compound  symmetry  functional  calculated band gap [eV]  measured
rock-salt lutetium nitride  -  BLYP  0.1  band gap = 1.6 eV (rock-salt)
K2Ca(CO3)2  R-3m  B3LYP  6.4  -